DFT results

Task: estimate the GGA-PBE result for Co₃Ni₄Fe [No. 10].
Answer: near-Fermi-level density of states (DOS, window half-width ≈ 0.2 eV) 1.121 states/eV per atom, spin polarisation in the vicinity of the Fermi level -71.73 % and maximum atom-resolved spin moment 2.706 Bohr magnetons

Task: estimate the SevenNet-l3i5 (machine-learned potential) result for Cs₂SnGeI₆ [No. 83] (uniaxial strain ∥ [001]: -1%).
Answer: strain energy 0.436 meV per atom and longitudinal stress in uniaxial tension (+) or compression (−) -0.327 GPa